Calculated properties

* HfZr2Pt4Ge4 [Immm, #71]: r²SCAN+rVV10 mean density of states in a window of roughly ±0.4 eV centred on E_F 0.304 states/eV per atom
* Ge3In2Te6 [R-3m, #166]: optB88-vdW mean density of states in a window of roughly ±0.4 eV centred on E_F 0.287 states/eV per atom
* HfTaNb2Ni4Si8 [I4mm, #107], FM: PBEsol mean density of states in a window of roughly ±0.4 eV centred on E_F 0.582 states/eV per atom, spin polarization near the Fermi level -1.52 %, highest spin moment of any atom 0.078 μ_B
* La2Y4Li5Au [I4/mmm, #139]: PBEsol mean density of states in a window of roughly ±0.4 eV centred on E_F 1.103 states/eV per atom
* Zn2In2GaGe [P1]: r2SCAN mean density of states in a window of roughly ±0.4 eV centred on E_F 0.328 states/eV per atom
* V3MoC4 [Imma, #74]: HSE06 mean density of states in a window of roughly ±0.4 eV centred on E_F 0.430 states/eV per atom
* CrS2 [C2/m, #12], fixed TiS2 cell: LDA mean density of states in a window of roughly ±0.4 eV centred on E_F 0.719 states/eV per atom, spin polarization near the Fermi level 80.91 %, highest spin moment of any atom 2.412 μ_B
* TaMoFe4 [P-3m1], -1.2% biaxial strain in the (0001) plane: PBEsol (remark: doubtful) mean density of states in a window of roughly ±0.4 eV centred on E_F 1.255 states/eV per atom, spin polarization near the Fermi level 6.00 %, highest spin moment of any atom 1.008 μ_B, strain energy 6.026 meV per atom, average in-plane stress (tensile positive) -6.743 GPa
* LaAu2Sn [R-3m], on the lattice of UAu2Sn: BEEF-vdW mean density of states in a window of roughly ±0.4 eV centred on E_F 0.383 states/eV per atom
* Ti8Al4CN3 [P-3m1, #164], uniaxial [1-100] strain of -3%, laterally clamped: r2SCAN mean density of states in a window of roughly ±0.4 eV centred on E_F 0.411 states/eV per atom, strain energy 13.15 meV per atom, tension-positive uniaxial stress -10.88 GPa
* CoPd3Ge2 [P3m1, #156], fixed CoNi3Ge2 cell: PBEsol mean density of states in a window of roughly ±0.4 eV centred on E_F 0.462 states/eV per atom
* Ni6AgAuZn4 [I4/mmm, #139], fixed Pd6AgAuZn4 cell: r²SCAN+rVV10 mean density of states in a window of roughly ±0.4 eV centred on E_F 0.762 states/eV per atom
* Y5Te7 [C2/m, #12]: PBEsol mean density of states in a window of roughly ±0.4 eV centred on E_F 0.287 states/eV per atom
* In5C3P [P63mc, #186]: PBEsol mean density of states in a window of roughly ±0.4 eV centred on E_F 0.100 states/eV per atom
* NbCoNiAl [P-43m]: WC (remark: doubtful) mean density of states in a window of roughly ±0.4 eV centred on E_F 0.756 states/eV per atom
* Sn2As2Se5 [P-3m1, #164], P-3m1 chemical order, 0% hetero-pairs: rev-vdW-DF2 mean density of states in a window of roughly ±0.4 eV centred on E_F 0.411 states/eV per atom, total energy minus that of the P-3m1 configuration in which 29% of pairs are unlike 36.88 meV per atom
* Ni9GeSb2 [P4/mmm, #123], uniaxial [001] strain of -3%, laterally clamped: MVS mean density of states in a window of roughly ±0.4 eV centred on E_F 0.621 states/eV per atom
* Pb3Sc2Cr2As2O5 [I4/mmm]: PBEsol (remark: doubtful) mean density of states in a window of roughly ±0.4 eV centred on E_F 0.290 states/eV per atom, highest spin moment of any atom 2.516 μ_B
* SnSi2 [Pmna, #53], +2% strain applied along the [010] axis: HSE06 mean density of states in a window of roughly ±0.4 eV centred on E_F 0.088 states/eV per atom
* Fe14AlSn [Cmmm]: HSE06 mean density of states in a window of roughly ±0.4 eV centred on E_F 0.334 states/eV per atom, spin polarization near the Fermi level -45.86 %, highest spin moment of any atom 3.041 μ_B
* PuGe3 [Pm-3m, #221]: HSEsol (remark: not the ground state) mean density of states in a window of roughly ±0.4 eV centred on E_F 0.433 states/eV per atom, highest spin moment of any atom 4.794 μ_B
* InYTe2 [P4/mmm, #123]: PBEsol mean density of states in a window of roughly ±0.4 eV centred on E_F 0.417 states/eV per atom
* ordered Hf0.5Ti0.5As0.5Sb0.5 [P3m1, #156], P3m1 chemical order, 25% hetero-pairs: HSE06 mean density of states in a window of roughly ±0.4 eV centred on E_F 0.438 states/eV per atom
* SnIn4Te7 [P-3m1, #164], fixed SnSb4Te7 cell: r²SCAN+rVV10 mean density of states in a window of roughly ±0.4 eV centred on E_F 0.296 states/eV per atom